| compound | space group | system | experiment | method | remark | result |
|---|---|---|---|---|---|---|
| ordered Ba$_{3.5}$Ca$_{0.5}$Cd | P1 | - | - | optB88-vdW | - | density of states N(E) averaged over approximately E$_F$ ± 0.4 eV 1.312 states/eV per atom |
| PdTeSe | P2$_1$/c | +1.6% uniaxial strain along [010] | - | r2SCAN+rVV10 | - | density of states N(E) averaged over approximately E$_F$ ± 0.4 eV 0.525 states/eV per atom; strain energy 0.790 meV per atom; uniaxial tensile stress (negative in compression) 0.812 GPa |
| La$_6$Zn$_4$AlSn | I4/mmm | - | - | rev-vdW-DF2 | - | density of states N(E) averaged over approximately E$_F$ ± 0.4 eV 0.898 states/eV per atom |
| ScCoIr$_2$B$_2$ | Cccm | -1% biaxial strain in the (010) plane | - | r2SCAN+SOC | - | density of states N(E) averaged over approximately E$_F$ ± 0.4 eV 0.399 states/eV per atom; strain energy 3.447 meV per atom; ⟨σ$_∥$⟩ (tension positive) -4.712 GPa |
| Mg$_4$Sc$_4$ZnCu | Cmmm | - | - | r2SCAN+rVV10 | - | density of states N(E) averaged over approximately E$_F$ ± 0.4 eV 0.819 states/eV per atom |
| Rh$_3$Au | Pm$\bar{3}$m | - | - | LDA+SOC | - | density of states N(E) averaged over approximately E$_F$ ± 0.4 eV 1.702 states/eV per atom; max. atomic spin moment m$_s$ 0.000 μB |
| CoNi$_3$Ga$_4$Ge$_4$ | I$\bar{4}$2m | - | - | PBEsol | - | density of states N(E) averaged over approximately E$_F$ ± 0.4 eV 0.493 states/eV per atom; G$_H$ 59.29 GPa; isotropic Young's modulus in the Voigt–Reuss–Hill (VRH) scheme 153.0 GPa; maximum zone-centre vibrational frequency of the computational cell 267.1 1/cm; mixing energy relative to CoGaGe and NiGaGe in the P4/nmm structure 5.786 meV per atom; isotropic Poisson ratio (VRH) 0.290 |
| Zr$_4$Ta$_4$CuAu$_3$ | I4mm | - | - | HSE06 | - | density of states N(E) averaged over approximately E$_F$ ± 0.4 eV 0.644 states/eV per atom |
| AgAuSb | P4/nmm | - | - | PBEsol | - | density of states N(E) averaged over approximately E$_F$ ± 0.4 eV 0.299 states/eV per atom; maximum zone-centre vibrational frequency of the computational cell 160.2 1/cm |
| Ti4PtCu | Cmmm | - | - | PBEsol | doubtful: it relaxed to a cell whose proportions differ from the given one's by over 8% | density of states N(E) averaged over approximately E$_F$ ± 0.4 eV 0.838 states/eV per atom; maximum zone-centre vibrational frequency of the computational cell 322.8 1/cm |
| Ir10CoNi | I4/mmm | - | - | r2SCAN | - | density of states N(E) averaged over approximately E$_F$ ± 0.4 eV 0.918 states/eV per atom; electron spin polarization in an energy window around E$_F$ -0.07 %; maximum zone-centre vibrational frequency of the computational cell 255.4 1/cm; max. atomic spin moment m$_s$ 2.121 μB; mixing energy relative to Ir$_5$Ni and Ir$_5$Co in the P4/mmm structure -8.613 meV per atom |
| Ag$_2$Au$_4$In | Cm | - | - | r2SCAN+SOC | - | density of states N(E) averaged over approximately E$_F$ ± 0.4 eV 0.273 states/eV per atom; mixing energy relative to Ag$_6$In and Au$_6$In in the C2/m structure -52.56 meV per atom |
| dimanganese nitride | Pnnm | - | Mn2N (ξ-Fe2N type, Pbcn): ordered moment = 1.4 μB (for Mn, 230 K, neutron diffraction) | LDA | - | density of states N(E) averaged over approximately E$_F$ ± 0.4 eV 0.990 states/eV per atom; electron spin polarization in an energy window around E$_F$ 14.58 %; max. atomic spin moment m$_s$ 1.882 μB |
| Cr2TiNbHf2N6 | C2 | - | - | LAK | - | density of states N(E) averaged over approximately E$_F$ ± 0.4 eV 0.334 states/eV per atom; electron spin polarization in an energy window around E$_F$ 19.48 %; max. atomic spin moment m$_s$ 2.933 μB |
| Li$_3$HfZr$_2$Se$_6$ | P$\bar{3}$1m | - | - | rev-vdW-DF2 | - | density of states N(E) averaged over approximately E$_F$ ± 0.4 eV 0.396 states/eV per atom; maximum zone-centre vibrational frequency of the computational cell 328.7 1/cm; mixing energy relative to LiZrSe$_2$ and LiHfSe$_2$ in the P$\bar{3}$m1 structure -2.291 meV per atom |
| LaCd | R$\bar{3}$m | - | - | LDA | - | density of states N(E) averaged over approximately E$_F$ ± 0.4 eV 1.063 states/eV per atom |
| 3R-niobium diselenide | - | - | - | optB88-vdW | - | density of states N(E) averaged over approximately E$_F$ ± 0.4 eV 0.752 states/eV per atom |
| C38-type manganese aluminum germanide | - | - | ordered moment = 1.7 μB (Cu2Sb type, for Mn, M(I) site) | LDA | - | density of states N(E) averaged over approximately E$_F$ ± 0.4 eV 0.619 states/eV per atom; electron spin polarization in an energy window around E$_F$ -32.21 %; max. atomic spin moment m$_s$ 1.941 μB |
| TiW$_2$N$_3$ | P6$_3$mc | - | - | WC | - | density of states N(E) averaged over approximately E$_F$ ± 0.4 eV 0.532 states/eV per atom |
| vanadium pentasulfide | C2/c | on the lattice of Ta2S5 | - | PBEsol | - | density of states N(E) averaged over approximately E$_F$ ± 0.4 eV 0.470 states/eV per atom |
| Ta2Ga5Co | C222 | - | - | r2SCAN | - | density of states N(E) averaged over approximately E$_F$ ± 0.4 eV 0.403 states/eV per atom; electron spin polarization in an energy window around E$_F$ -14.11 %; maximum zone-centre vibrational frequency of the computational cell 259.8 1/cm; max. atomic spin moment m$_s$ 1.812 μB; mixing energy relative to TaCo$_3$ and TaGa$_3$ in the I4/mmm structure 37.83 meV per atom |
| Y$_2$AgO$_2$ | Fmmm | - | - | PBEsol | - | density of states N(E) averaged over approximately E$_F$ ± 0.4 eV 0.204 states/eV per atom |
| GaAlTe$_2$Se | Cm | - | - | PBEsol | - | density of states N(E) averaged over approximately E$_F$ ± 0.4 eV 0.101 states/eV per atom; maximum zone-centre vibrational frequency of the computational cell 337.5 1/cm |
| Ti$_3$Ta$_3$Al$_2$C$_4$ | P$\bar{3}$m1 | - | - | r2SCAN | - | density of states N(E) averaged over approximately E$_F$ ± 0.4 eV 0.291 states/eV per atom |
| Ag3Au2Sn | C2 | - | - | AM05 | - | density of states N(E) averaged over approximately E$_F$ ± 0.4 eV 0.260 states/eV per atom; mixing energy relative to Au$_5$Sn and Ag$_5$Sn in the R32 structure -30.54 meV per atom |
| Pb4Cu2SeTe5 | P3m1 | - | - | TASK | - | density of states N(E) averaged over approximately E$_F$ ± 0.4 eV 0.410 states/eV per atom |
| Ca$_4$Sn$_3$As$_5$ | Cm | - | - | PBEsol | - | density of states N(E) averaged over approximately E$_F$ ± 0.4 eV 0.361 states/eV per atom; maximum zone-centre vibrational frequency of the computational cell 256.8 1/cm; mixing energy relative to CaSn$_2$ and CaAs$_2$ in the Cmcm structure 12.16 meV per atom |
| Sc$_6$Ir$_3$RuTl$_2$ | I4mm | - | - | vdW-DF | - | density of states N(E) averaged over approximately E$_F$ ± 0.4 eV 0.450 states/eV per atom |
| Ni9GaGe2 | P-3m1 | - | - | r2SCAN | - | density of states N(E) averaged over approximately E$_F$ ± 0.4 eV 0.616 states/eV per atom; electron spin polarization in an energy window around E$_F$ -33.11 %; maximum zone-centre vibrational frequency of the computational cell 297.9 1/cm; max. atomic spin moment m$_s$ 0.198 μB; mixing energy relative to Ni$_3$Ge and Ni$_3$Ga in the Pm$\bar{3}$m structure -0.745 meV per atom |
| ordered Ta$_{0.2}$Nb$_{0.8}$ | I4/m | - | - | vdW-DF-cx | - | density of states N(E) averaged over approximately E$_F$ ± 0.4 eV 1.419 states/eV per atom |
| RuPt | Pmma | - | - | AM05+SOC | - | density of states N(E) averaged over approximately E$_F$ ± 0.4 eV 1.456 states/eV per atom |
| KAgN$_2$S$_6$ | R3m | - | - | rev-vdW-DF2 | doubtful: it relaxed to a cell whose proportions differ from the given one's by over 8% | density of states N(E) averaged over approximately E$_F$ ± 0.4 eV 0.427 states/eV per atom |